First-principles data

MgIn2VO6 in P1; r2SCAN+U; Mg a-axis RMS displacement at 298 K: 0.070 Å; b-axis RMS displacement of Mg at 298 K: 0.072 Å; rms thermal displacement of Mg atoms parallel to c at 298 K: 0.075 Å; In a-axis RMS displacement at 298 K: 0.063 Å; b-axis RMS displacement of In at 298 K: 0.065 Å; rms thermal displacement of In atoms parallel to c at 298 K: 0.069 Å
Sr3In11 in Immm, no. 71; r2SCAN; Sr a-axis RMS displacement at 298 K: 0.126 Å; b-axis RMS displacement of Sr at 298 K: 0.138 Å; rms thermal displacement of Sr atoms parallel to c at 298 K: 0.123 Å; In a-axis RMS displacement at 298 K: 0.138 Å; b-axis RMS displacement of In at 298 K: 0.144 Å; rms thermal displacement of In atoms parallel to c at 298 K: 0.140 Å
BaLaCuTe2Se in Cmcm; r2SCAN+rVV10; Cu a-axis RMS displacement at 298 K: 0.233 Å; b-axis RMS displacement of Cu at 298 K: 0.132 Å; rms thermal displacement of Cu atoms parallel to c at 298 K: 0.119 Å; Te a-axis RMS displacement at 298 K: 0.097 Å; b-axis RMS displacement of Te at 298 K: 0.098 Å; rms thermal displacement of Te atoms parallel to c at 298 K: 0.105 Å
α-SrTa2O6; r2SCAN; Sr a-axis RMS displacement at 298 K: 0.098 Å; b-axis RMS displacement of Sr at 298 K: 0.068 Å; rms thermal displacement of Sr atoms parallel to c at 298 K: 0.072 Å; Ta a-axis RMS displacement at 298 K: 0.058 Å; b-axis RMS displacement of Ta at 298 K: 0.062 Å; rms thermal displacement of Ta atoms parallel to c at 298 K: 0.060 Å
RbCrUO6(OH)·H2O in P21/c, no. 14; r2SCAN; H a-axis RMS displacement at 298 K: 0.228 Å; b-axis RMS displacement of H at 298 K: 0.191 Å; rms thermal displacement of H atoms parallel to c at 298 K: 0.232 Å
Ge in P43212, no. 96; r2SCAN; rms thermal displacement of Ge atoms parallel to c at 298 K: 0.089 Å; Ge RMS displacement ⊥ c at 298 K: 0.086 Å
AgRhGeS4 in Imma, no. 74; r2SCAN; Ag a-axis RMS displacement at 298 K: 0.104 Å; b-axis RMS displacement of Ag at 298 K: 0.110 Å; rms thermal displacement of Ag atoms parallel to c at 298 K: 0.108 Å; Rh a-axis RMS displacement at 298 K: 0.066 Å; b-axis RMS displacement of Rh at 298 K: 0.065 Å; rms thermal displacement of Rh atoms parallel to c at 298 K: 0.064 Å
Ag2InGaTe4 in I-42m, no. 121; r2SCAN+rVV10; rms thermal displacement of Te atoms parallel to c at 298 K: 0.126 Å; Te RMS displacement ⊥ c at 298 K: 0.138 Å
21H-SiC; r2SCAN; rms thermal displacement of Si atoms parallel to c at 298 K: 0.051 Å; Si RMS displacement ⊥ c at 298 K: 0.049 Å; rms thermal displacement of C atoms parallel to c at 298 K: 0.055 Å; C RMS displacement ⊥ c at 298 K: 0.054 Å
Sr2ZnAsP in Cmc21, no. 36; r2SCAN+rVV10; As a-axis RMS displacement at 298 K: 0.082 Å; b-axis RMS displacement of As at 298 K: 0.097 Å; rms thermal displacement of As atoms parallel to c at 298 K: 0.089 Å; P a-axis RMS displacement at 298 K: 0.084 Å; b-axis RMS displacement of P at 298 K: 0.092 Å; rms thermal displacement of P atoms parallel to c at 298 K: 0.105 Å
BaTm2NiO5 in Immm, no. 71; r2SCAN+U; Ba a-axis RMS displacement at 298 K: 0.100 Å; b-axis RMS displacement of Ba at 298 K: 0.075 Å; rms thermal displacement of Ba atoms parallel to c at 298 K: 0.084 Å; Tm a-axis RMS displacement at 298 K: 0.066 Å; b-axis RMS displacement of Tm at 298 K: 0.061 Å; rms thermal displacement of Tm atoms parallel to c at 298 K: 0.056 Å
U2O(PO4)2 in Cmce; r2SCAN+U; U a-axis RMS displacement at 298 K: 0.079 Å; b-axis RMS displacement of U at 298 K: 0.063 Å; rms thermal displacement of U atoms parallel to c at 298 K: 0.070 Å; P a-axis RMS displacement at 298 K: 0.087 Å; b-axis RMS displacement of P at 298 K: 0.070 Å; rms thermal displacement of P atoms parallel to c at 298 K: 0.069 Å
ZrAl3-type MgPd3; r2SCAN; rms thermal displacement of Mg atoms parallel to c at 298 K: 0.093 Å; Mg RMS displacement ⊥ c at 298 K: 0.092 Å; rms thermal displacement of Pd atoms parallel to c at 298 K: 0.082 Å; Pd RMS displacement ⊥ c at 298 K: 0.082 Å
Bi2MgPtO6 in P21/c, no. 14; r2SCAN; Pt a-axis RMS displacement at 298 K: 0.052 Å; b-axis RMS displacement of Pt at 298 K: 0.057 Å; rms thermal displacement of Pt atoms parallel to c at 298 K: 0.055 Å; O a-axis RMS displacement at 298 K: 0.080 Å; b-axis RMS displacement of O at 298 K: 0.082 Å; rms thermal displacement of O atoms parallel to c at 298 K: 0.083 Å
MgMnTeO6 in P312; r2SCAN+U; rms thermal displacement of Mg atoms parallel to c at 298 K: 0.077 Å; Mg RMS displacement ⊥ c at 298 K: 0.080 Å; rms thermal displacement of Mn atoms parallel to c at 298 K: 0.066 Å; Mn RMS displacement ⊥ c at 298 K: 0.053 Å; rms thermal displacement of Te atoms parallel to c at 298 K: 0.061 Å; Te RMS displacement ⊥ c at 298 K: 0.051 Å
KBeP3O9 in P212121, no. 19; r2SCAN; K a-axis RMS displacement at 298 K: 0.137 Å; b-axis RMS displacement of K at 298 K: 0.167 Å; rms thermal displacement of K atoms parallel to c at 298 K: 0.141 Å; Be a-axis RMS displacement at 298 K: 0.089 Å; b-axis RMS displacement of Be at 298 K: 0.093 Å; rms thermal displacement of Be atoms parallel to c at 298 K: 0.097 Å
BaBiBO4 in P21/m, no. 11; r2SCAN; B a-axis RMS displacement at 298 K: 0.102 Å; b-axis RMS displacement of B at 298 K: 0.082 Å; rms thermal displacement of B atoms parallel to c at 298 K: 0.102 Å; O a-axis RMS displacement at 298 K: 0.111 Å; b-axis RMS displacement of O at 298 K: 0.102 Å; rms thermal displacement of O atoms parallel to c at 298 K: 0.108 Å
YCuMnTe3 in Cmcm, no. 63; r2SCAN+rVV10; Mn a-axis RMS displacement at 298 K: 0.105 Å; b-axis RMS displacement of Mn at 298 K: 0.163 Å; rms thermal displacement of Mn atoms parallel to c at 298 K: 0.117 Å; Te a-axis RMS displacement at 298 K: 0.109 Å; b-axis RMS displacement of Te at 298 K: 0.123 Å; rms thermal displacement of Te atoms parallel to c at 298 K: 0.111 Å
Sn3O4 in P42/mbc; r2SCAN; rms thermal displacement of Sn atoms parallel to c at 298 K: 0.091 Å; Sn RMS displacement ⊥ c at 298 K: 0.103 Å; rms thermal displacement of O atoms parallel to c at 298 K: 0.087 Å; O RMS displacement ⊥ c at 298 K: 0.118 Å
Ni3Mo2O8(TeO3) in C2/m, no. 12; r2SCAN+U; Te a-axis RMS displacement at 298 K: 0.065 Å; b-axis RMS displacement of Te at 298 K: 0.076 Å; rms thermal displacement of Te atoms parallel to c at 298 K: 0.071 Å; O a-axis RMS displacement at 298 K: 0.087 Å; b-axis RMS displacement of O at 298 K: 0.086 Å; rms thermal displacement of O atoms parallel to c at 298 K: 0.090 Å
KSmSe2 in R-3m, no. 166; r2SCAN+rVV10; rms thermal displacement of K atoms parallel to c at 298 K: 0.116 Å; K RMS displacement ⊥ c at 298 K: 0.131 Å; rms thermal displacement of Sm atoms parallel to c at 298 K: 0.103 Å; Sm RMS displacement ⊥ c at 298 K: 0.088 Å; rms thermal displacement of Se atoms parallel to c at 298 K: 0.098 Å; Se RMS displacement ⊥ c at 298 K: 0.096 Å
CuGa3As2Te2 in P-4m2, no. 115; r2SCAN+rVV10; rms thermal displacement of Te atoms parallel to c at 298 K: 0.093 Å; Te RMS displacement ⊥ c at 298 K: 0.097 Å
Ba4Ti3O10 in Fmm2; r2SCAN; O a-axis RMS displacement at 298 K: 0.083 Å; b-axis RMS displacement of O at 298 K: 0.080 Å; rms thermal displacement of O atoms parallel to c at 298 K: 0.084 Å
BiMgO(PO4) in P21/c; r2SCAN; Bi a-axis RMS displacement at 298 K: 0.078 Å; b-axis RMS displacement of Bi at 298 K: 0.072 Å; rms thermal displacement of Bi atoms parallel to c at 298 K: 0.077 Å; Mg a-axis RMS displacement at 298 K: 0.075 Å; b-axis RMS displacement of Mg at 298 K: 0.080 Å; rms thermal displacement of Mg atoms parallel to c at 298 K: 0.082 Å
Sr4Mn3O8Cl2 in I4/mmm, no. 139; r2SCAN+U+rVV10; rms thermal displacement of Cl atoms parallel to c at 298 K: 0.102 Å; Cl RMS displacement ⊥ c at 298 K: 0.089 Å
KY2CuS4 in Cmcm; r2SCAN; K a-axis RMS displacement at 298 K: 0.112 Å; b-axis RMS displacement of K at 298 K: 0.113 Å; rms thermal displacement of K atoms parallel to c at 298 K: 0.160 Å; Y a-axis RMS displacement at 298 K: 0.078 Å; b-axis RMS displacement of Y at 298 K: 0.088 Å; rms thermal displacement of Y atoms parallel to c at 298 K: 0.086 Å
BaTi2O5 in Pnma, no. 62; r2SCAN; Ba a-axis RMS displacement at 298 K: 0.099 Å; b-axis RMS displacement of Ba at 298 K: 0.072 Å; rms thermal displacement of Ba atoms parallel to c at 298 K: 0.092 Å; Ti a-axis RMS displacement at 298 K: 0.072 Å; b-axis RMS displacement of Ti at 298 K: 0.065 Å; rms thermal displacement of Ti atoms parallel to c at 298 K: 0.063 Å
Sr3ZnCoO6 in C2/c, no. 15; r2SCAN+U; Co a-axis RMS displacement at 298 K: 0.058 Å; b-axis RMS displacement of Co at 298 K: 0.061 Å; rms thermal displacement of Co atoms parallel to c at 298 K: 0.058 Å; O a-axis RMS displacement at 298 K: 0.082 Å; b-axis RMS displacement of O at 298 K: 0.082 Å; rms thermal displacement of O atoms parallel to c at 298 K: 0.084 Å
CaLa2B10O19 in C2, no. 5; r2SCAN; Ca a-axis RMS displacement at 298 K: 0.080 Å; b-axis RMS displacement of Ca at 298 K: 0.093 Å; rms thermal displacement of Ca atoms parallel to c at 298 K: 0.068 Å; La a-axis RMS displacement at 298 K: 0.066 Å; b-axis RMS displacement of La at 298 K: 0.070 Å; rms thermal displacement of La atoms parallel to c at 298 K: 0.067 Å
Sn2TeAt2 in R-3m, no. 166; r2SCAN+rVV10; rms thermal displacement of Sn atoms parallel to c at 298 K: 0.151 Å; Sn RMS displacement ⊥ c at 298 K: 0.135 Å; rms thermal displacement of Te atoms parallel to c at 298 K: 0.114 Å; Te RMS displacement ⊥ c at 298 K: 0.105 Å; rms thermal displacement of At atoms parallel to c at 298 K: 0.133 Å; At RMS displacement ⊥ c at 298 K: 0.132 Å
MnSnGeO6 in P42nm, no. 102; r2SCAN+U; rms thermal displacement of O atoms parallel to c at 298 K: 0.059 Å; O RMS displacement ⊥ c at 298 K: 0.072 Å
Sr2HfMoO6 in P21/c, no. 14; r2SCAN+U; Mo a-axis RMS displacement at 298 K: 0.052 Å; b-axis RMS displacement of Mo at 298 K: 0.052 Å; rms thermal displacement of Mo atoms parallel to c at 298 K: 0.053 Å; O a-axis RMS displacement at 298 K: 0.084 Å; b-axis RMS displacement of O at 298 K: 0.090 Å; rms thermal displacement of O atoms parallel to c at 298 K: 0.086 Å